Computed values

DFT (r2SCAN) run on Hf2Cr3Si in R-3m finished: first-neighbor distance r(Cr–Cr) = 2.49 Å, dNN(Cr–Si) = 2.53 Å, dNN(Hf–Cr) = 2.92 Å